DFT results

With r2SCAN, we obtain for TaN (P-6m2) (WC-type structure, under a constant hydrostatic pressure of 4 GPa, in tension along [0001], other stresses relaxed, stress and strain counted from the hydrostatic state) (remark: past the first instability in r2SCAN) a lateral strain normal to both the tensile axis and [2-1-10] at 17.5% elongation of -1.8 %, a lateral strain normal to both the tensile axis and [2-1-10] at 20% elongation of -1.9 %, a lateral strain normal to both the tensile axis and [2-1-10] at 22.5% elongation of -2.0 %, a lateral strain normal to both the tensile axis and [2-1-10] at 25% elongation of -2.1 %, a lateral strain normal to both the tensile axis and [2-1-10] at 27.5% elongation of -2.1 % and a lateral strain normal to both the tensile axis and [2-1-10] at 30% elongation of -2.1 %.